{"compound": "In2Al2P3As", "space_group": "Pm", "method": "GGA-PBEsol", "hole effective mass (harmonic mean over directions) [m_0]": 0.208, "polycrystalline shear modulus in the Voigt-Reuss-Hill approximation [GPa]": 36.23, "E_Hill [GPa]": 93.10, "Poisson's ratio (Voigt–Reuss–Hill average)": 0.285, "empirically estimated Vickers hardness [GPa]": 5.470}